Computed values

Formula  Case  Functional  Shortest O-Cu distance from the solute [Å]  Bader charge on the O solute atom [e]  O solute Voronoi volume [Å³]
O impurity at the Σ5 (210)[001] symmetric tilt grain boundary in face-centered cubic Cu  most stable site, one solute atom per 0.86 nm²  r2SCAN  1.94  -1.11  9.6